crystal; system; method; remark; O 1s binding energy shift in the initial-state approximation, relative to the O mean in the pristine film [eV]; ΔE_B(O 1s, initial state) with respect to the same site in the defect-free cell [eV]
In-Ga-Zn oxide (amorphous, 5:1:6 metal atomic ratio); "O atom (bonded to 3 In and 2 Zn; to 3 In and 1 Zn without the defect; 2.42 Å from the defect) at an O vacancy with one H 2.7 Å away (charge -1; as H on metal; the missing O was bonded to 1 In and 3 Zn; the metals nearest to the vacant site are Zn at 1.6 Å, Zn at 1.8 Å, In at 2.0 Å, Zn at 2.2 Å and Zn at 3.1 Å)"; DFT-r2SCAN; "not checked against measurements; a learned potential made the glass; it may ionize in a larger cell; metals trap two of the electrons, and in HSE06 such forms are almost never as stable as charge +1; without the cell's charged background, about 0.2 eV higher per unit of positive charge; with the core hole its sign may differ"; 0.05; 0.19